Computed values

r²SCAN+rVV10 with HSE06 band edges run on tetragonal AgAlTe2(101) on top of rhombohedral AgInO2(01-12) finished: valence band offset E_v(film) − E_v(substrate) = 1.29 eV, conduction band offset E_c(film) − E_c(substrate) = 1.64 eV